TiSnS4 in C2/m, #12 / r2SCAN+rVV10 / V_zz(Ti) 1.61 ×10²¹ V/m² / η_Q(Ti) 0.70 / Ti quadrupolar coupling constant C_Q (absolute value) 9.64 MHz / highest pure quadrupole resonance frequency of titanium 1.96 MHz / V_zz(Sn) 5.77 ×10²¹ V/m² / η_Q(Sn) 0.09